Computed values

According to DFT (r2SCAN), Br-doped Cu Σ5 (310)[001] symmetric tilt grain boundary (fcc) (Cu substitutional site, 2.1 Å off the boundary plane, 1 solute/0.81 nm²) (remark: this method missed its lab check) has a solute binding energy relative to a substitutional site in bulk Cu, negative if bound of -0.65 eV.